Calculated properties

## CaZnP2 [P4/mmm]
DFT-r2SCAN results
mean atomic volume: 21 Å³ per atom

## NaNbN2 [Pna21]
DFT-r2SCAN results
mean atomic volume: 16 Å³ per atom